DFT results

wurtzite aluminium nitride (space group P63mc), Y–Zr defect pair (Y_Al–Zr_Al), charge -1, spin 1, about Cs symmetry, nucleus: Al with 4 N at 1.86 to 1.94 Å, 3.31 Å from the atom with the most spin | HSE06 (remark: sensitive to the k-mesh; the isotropic part lacks core polarization) | isotropic ²⁷Al hyperfine coupling a 4.66 MHz | axial ²⁷Al hyperfine coupling b (A∥ = a + 2b) 0.32 MHz
α-aluminium oxide, Ca-for-Al substitution (Ca_Al), charge +2, spin 3/2, about C3 symmetry, nucleus: Al with 6 O at 1.85 to 1.97 Å, 1.88 Å from the atom with the most spin, mean of 3 alike | DD-PBE0 on HSE06 geometries (remark: the ground state is unsure; the isotropic part lacks core polarization) | isotropic ²⁷Al hyperfine coupling a -3.92 MHz | axial ²⁷Al hyperfine coupling b (A∥ = a + 2b) 0.26 MHz